Calculated properties

Q: What does r2SCAN give for cubic MoIr7 (Fm-3m, No. 225)?
A: The lattice constant a is 7.706 Å.

Q: What does r2SCAN give for substitutional Bi on the W site (15-fold site) in monoclinic W5Si3 (C2/c, No. 15) (on 1 of 20 sublattice sites)?
A: The lattice constant a is 10.90 Å, the lattice constant b is 9.676 Å, the lattice constant c is 4.999 Å, the mean distance from the doped site to its 15 nearest neighbours is 2.983 Å and the change in volume per atom is 2.507 %.

Task: estimate the r2SCAN result for substitutional Ge on the Al site in tetragonal Ti2MnPt2CuAl2 (P-4m2, No. 115) (on 1 of 8 sublattice sites).
Answer: lattice constant a 4.282 Å, lattice constant c 6.100 Å, mean distance from the doped site to its 8 nearest neighbours 2.652 Å and change in volume per atom 0.173 %

Task: estimate the r2SCAN result for tetragonal Ni9ZnSb2 (P4/mmm, No. 123).
Answer: lattice constant a 3.657 Å and lattice constant c 10.80 Å

Task: estimate the r2SCAN result for trigonal RbLiRhF6 (P312, No. 149).
Answer: lattice constant a 5.213 Å, lattice constant c 6.213 Å, density 3.513 g/cm³, mean distance to the nearest neighbour 2.029 Å and shortest distance between two atoms 1.920 Å

Task: estimate the PBEsol result for substitutional Er on the Ta site in tetragonal Ta2Si (I4/mcm, No. 140) (on 1 of 16 sublattice sites).
Answer: lattice constant a 6.167 Å, lattice constant c 5.064 Å, mean distance from the doped site to its 15 nearest neighbours 3.043 Å and change in volume per atom 1.464 %

Q: What does r2SCAN give for Zr substituting for Hf in HfNb2P (Cmcm) (1 in 6)?
A: The lattice constant a is 3.517 Å, the lattice constant b is 9.914 Å, the lattice constant c is 8.017 Å, the mean distance from the doped site to its 15 nearest neighbours is 3.144 Å and the change in volume per atom is 0.270 %.

Task: estimate the r2SCAN result for substitutional Si on the Ge site in orthorhombic ZrGe (Pnma, No. 62) (on 1 of 16 sublattice sites).
Answer: lattice constant a 7.105 Å, lattice constant b 3.899 Å, lattice constant c 5.407 Å, mean distance from the doped site to its 9 nearest neighbours 2.761 Å and change in volume per atom -0.412 %

Task: estimate the r2SCAN result for tetragonal CsRbOsO4 (I-4, No. 82).
Answer: lattice constant a 6.707 Å and lattice constant c 8.366 Å

Q: What does HSE06+D3 give for orthorhombic ScTeCl (Pmmn, No. 59)?
A: The lattice constant a is 3.883 Å, the lattice constant b is 5.804 Å, the lattice constant c is 7.748 Å, the density is 3.956 g/cm³, the mean distance to the nearest neighbour is 2.645 Å and the mean distance from Te to its 4 nearest neighbours is 2.907 Å.

Task: estimate the r2SCAN result for Ag substituting for Cd (site 2 of 3) in CdZnTe2 (C2) (1 in 9).
Answer: lattice constant a 6.282 Å, lattice constant b 19.11 Å, lattice constant c 6.304 Å, mean distance from the doped site to its 4 nearest neighbours 2.760 Å and change in volume per atom -0.726 %

Q: What does r2SCAN give for substitutional Sn on the Bi site in tetragonal LaCu2BiO2Te2 (P4mm, No. 99) (on 1 of 4 sublattice sites)?
A: The lattice constant a is 4.108 Å, the lattice constant c is 9.629 Å, the mean distance from the doped site to its 4 nearest neighbours is 2.388 Å and the change in volume per atom is 1.284 %.

Task: estimate the r2SCAN result for hexagonal HfN (P-62m, No. 189).
Answer: lattice constant a 5.378 Å, lattice constant c 3.025 Å, density 12.65 g/cm³, mean distance to the nearest neighbour 2.194 Å and mean distance from Hf to its 3 nearest neighbours 2.211 Å
Measurements on HfN (cubic, Fm-3m) find a density of 13.9 g/cm³.

Q: What does r2SCAN give for substitutional Ga on the Sc site (next to 2 As, 3 Sb and 1 Te) in monoclinic Sc4Sb2AsTe (P2/m, No. 10) (on 1 of 16 sublattice sites)?
A: The lattice constant a is 7.095 Å, the lattice constant b is 4.096 Å, the lattice constant c is 7.100 Å, the mean distance from the doped site to its 6 nearest neighbours is 2.926 Å and the change in volume per atom is 0.900 %.

Task: estimate the HSE06+D3 result for substitutional Cl on the Se site in tetragonal GaPSe4 (P-42c, No. 112) (on 1 of 32 sublattice sites).
Answer: lattice constant a 6.098 Å, lattice constant c 9.323 Å, mean distance from the doped site to its 2 nearest neighbours 2.706 Å and change in volume per atom 1.101 %

Q: What does r2SCAN give for ScSbO4 (C2/c)?
A: The lattice constant a is 6.745 Å, the lattice constant b is 10.66 Å and the lattice constant c is 4.924 Å.